First-principles data

amorphous Si3N4 with 4.3 NH2 and 4.3 NH per nm², etch step (*N)3Si(NH2) + H2O(g) → (*N)2Si(NH2)(OH) + *NH (H2O breaking the Si-N back bond), at the Si that starts bonded to N at 1.73, N at 1.73, N at 1.79 and N at 1.79 Å, whose 1.79 Å bond breaks, 1.16 nm² cell by HSE06-D3(BJ)//r2SCAN+rVV10 (remark: its edge-sharing tetrahedra may be unusually reactive; one patch of a glass that a learned potential made; one site of one small amorphous model; the surface is metastable, as it has a lower form) => calculated HOMO–LUMO gap of the thin slab with the reaction products adsorbed, including surface states 4.26 eV
amorphous indium gallium zinc oxide with an atomic ratio of In:Ga:Zn = 5:1:6, O atom (bonded to 2 In and 2 Zn; to 3 In and 1 Zn without the defect; 2.24 Å from the defect) at an O vacancy (charge +2; the missing O was bonded to 2 In and 2 Zn; nearest metals Zn at 2.0 Å, Zn at 2.4 Å, In at 2.4 Å, In at 2.7 Å and Zn at 3.0 Å) by HSE06 on r2SCAN geometries (remark: such values missed their lab check; a learned potential made the glass) => C_Q(¹⁷O) 1.89 MHz
SiBrI* → SiI* + Br* on Si-terminated TiSi(210) (b < c < a) by harmonic transition-state theory on RPBE//rev-vdW-DF2 => log₁₀ of the forward rate constant kf (s⁻¹) at 200 °C 11.1, log₁₀ of the forward rate constant kf (s⁻¹) at 300 °C 11.4, log₁₀ of the forward rate constant kf (s⁻¹) at 400 °C 11.6, log10 of the reverse reaction rate per site in s⁻¹ at unit coverages and 300 °C 11.4
(101) surface of α-cristobalite SiO2 bearing 2.4 trimethylsiloxy and 2.4 OH groups per square nanometer, C atom (in C3H6O; bonded to O and 2 C, and to C of the surface) of reacted acetone (turned into C4H9O (with CH3 from the slab, on Si)), areal coverage of 0.61 per square nanometer by HSE06 ΔSCF on r2SCAN+rVV10 geometries (remark: not checked against measurements; one of several forms of this termination; other products may be lower) => core-level C 1s binding-energy shift (relative to C bonded to O and 2 C in gaseous acetone) -2.57 eV
the gas-phase dissociative electron attachment e⁻ + IrCl2(NH2) → IrCl(NH2) + Cl⁻ by CCSD(T)//ωB97X-D3(BJ) (remark: not checked against measurements; includes a large, rough spin-orbit shift; a ground state's spin is unsure; spin-contaminated) => thermochemical threshold at 0 K -0.39 eV
antipolar orthorhombic (Pbca) ZrO2 doped with 12.5 cat.% Gd, charge-compensated by oxygen vacancies on 3.12% of the O sites, 0 GPa, Zr28Gd4O62 quasirandom supercell, single configuration by r2SCAN (remark: not checked against measurements; a more distorted form of the stress-free polar phase is lower) => ΔE vs. Pca2_1 -12.5 meV per formula unit
Ge, vacancy, N↑ − N↓ equivalent to 2 μB at q = -2 and 1 μB at q = -3 by r2SCAN (remark: the spin is unsure; one charge would lose its carrier to a band; depends on the cell's size) => generalised configuration coordinate offset ΔQ between the -2 and -3 charge states 1.69 amu^½ Å, maximum displacement of any atom between the q = -2 and q = -3 geometries 0.07 Å
Hf0.5Zr0.5O2:Ca (Pca2₁, 3.12% cation-site substitution, 1.56% of O sites vacant for charge balance), film orientation (111), +1% biaxial strain, Zr16Hf15CaO63 simulation cell, one quasi-random structure by HSE06 on r2SCAN+rVV10 geometries (remark: not checked against measurements) => calculated electronic band gap (counting any defect levels) 5.09 eV
F atom transfer from adsorbed SiFI to the Si-terminated NbSi2(10-12) surface, leaving SiI* by harmonic transition-state theory on rev-vdW-DF2 (remark: this method missed its lab check on barriers; the surface itself rearranges) => log₁₀ of the forward rate constant kf (s⁻¹) at 200 °C 7.9, log₁₀ of the forward rate constant kf (s⁻¹) at 300 °C 8.6, log₁₀ of the forward rate constant kf (s⁻¹) at 400 °C 9.2
Ti2Pd3 (space group Cmcm), r2SCAN-relaxed structure, c < b < a by r2SCAN + Boltzmann transport with a constant mean free path (remark: this method missed its lab check; the mean Hall coefficient's sign depends on the scattering that is assumed; the bands' parts of the mean Hall coefficient nearly cancel, so unequal scattering could change even its sign) => ordinary RH (B ∥ a, B → 0, 295 K) 0.785 ×10⁻¹⁰ m³/C, low-field Hall coefficient R0 for H ∥ b at T = 295 K 1.85 ×10⁻¹⁰ m³/C, ordinary Hall resistivity per unit field ρH/B at 295 K for weak B along c (negative for electron-like conduction) 0.904 ×10⁻¹⁰ m³/C, low-field ordinary Hall constant at 295 K, averaged over field directions (positive if hole-like) 1.18 ×10⁻¹⁰ m³/C
gaseous TiCl(OEt)⁺, cation of: chloro(ethoxo)titanium by ωB97M-V//ωB97X-D3(BJ) => ground-state multiplicity 2
amorphous HfO2 surface bearing 6.7 OH groups per nm², tetrakis(dimethylamido)hafnium adsorbed on a full inhibitor layer of ethanol (bound by EtOH + OH* → C2H5O* + H2O; 5.9 per nm²), 1.19 nm² supercell by transition-state theory on ωB97M-V//r2SCAN+rVV10 (remark: not checked against measurements; one patch of a glass that a learned potential made; with estimated vibrations) => Arrhenius activation energy of molecular desorption at 250 °C 0.86 eV, decadic logarithm of the molecular desorption rate constant in s⁻¹ at 150 °C 8.8, decadic logarithm of the molecular desorption rate constant in s⁻¹ at 250 °C 10.8, decadic logarithm of the molecular desorption rate constant in s⁻¹ at 350 °C 12.1